Simulation summary

Formula & Symmetry & Theory & Result \\
\hline
tetragonal Sr$_{4}$BiNTe & I4mm & r²SCAN + SOC & VB spin splitting 0.00 meV; magnitude of the conduction-band spin splitting 0.00 meV \\
MgSnO3 & R3c & r²SCAN + SOC & VB spin splitting 3 meV; magnitude of the conduction-band spin splitting 0.00 meV \\
triclinic RbTlGeO$_{2}$S & P$\bar{1}$ & r²SCAN + SOC & VB spin splitting 0.00 meV; α (VB spin splitting) 0.00 eV Å; magnitude of the conduction-band spin splitting 0.00 meV; spin-splitting coefficient α$_{CB}$ 0.00 eV Å \\
cubic Cu$_{7}$PSe$_{6}$ & P2$_{1}$3 & r²SCAN + SOC & VB spin splitting 6 meV; magnitude of the conduction-band spin splitting 0.00 meV \\